DFT results

Within DFT-HSE06, monoclinic Al3 As4 Bi1 Ga2 In1 Sb1 (space group Cm, #8) is found to have a directionally averaged hole effective mass (harmonic mean) of 0.159 m₀ and an E_mix (ref. InGa2Al3As4Sb2 and InGa2Al3As4Bi2, both Cm) of 1.447 meV atom⁻¹.